DFT results

| Crystal | Symmetry | Method | Result |
|---|---|---|---|
| Pd$_{3}$Zr$_{2}$Mg | P-3m1, trigonal | r2SCAN | ρλ along the worst axis 14.8 ×10⁻¹⁶ Ω m² |
| Rh$_{3}$MoV$_{2}$ | P4/mmm, tetragonal | r2SCAN | ρλ along the worst axis 9.98 ×10⁻¹⁶ Ω m² |
| PaTi6Sn4 | R-3m | r2SCAN | ρλ along the worst axis 38.4 ×10⁻¹⁶ Ω m²; current spin polarization 9 % |
| AgPd$_{4}$Mn$_{3}$ | Pmmm, orthorhombic | r2SCAN | ρλ along the worst axis 29.9 ×10⁻¹⁶ Ω m²; current spin polarization 36 % |